DFT results

According to r2SCAN meta-GGA, Ta₄AlS₈ (P6₃/mmc) has an elastic tensor component C11 of 229 GPa, an elastic tensor component C12 of 62.1 GPa, an elastic tensor component C13 of 41.5 GPa, an elastic tensor component C33 of 137 GPa and an elastic tensor component C44 of 50.4 GPa.
According to r2SCAN meta-GGA, IrLi₂Na₂O₄ (C2/m) has a d_NN(Li–O) of 1.91 Å, a d_NN(Ir–O) of 2.03 Å and a d_NN(Na–O) of 2.32 Å.